DFT (r2SCAN) predicts that Al2S2Se2Zn in No. 5 has a rigidity modulus of 29 GPa and an E-modulus of 73 GPa.
r2SCAN+U gives Ca2F6Mn in No. 136 an E_f of -3.76 eV per atom.
DFT (r2SCAN) gives CSiTa3 in No. 63 an E_f of -0.68 eV per atom.
DFT (r2SCAN) predicts that O7Pt2Tl2 pyrochlore has an E_f of -0.85 eV per atom.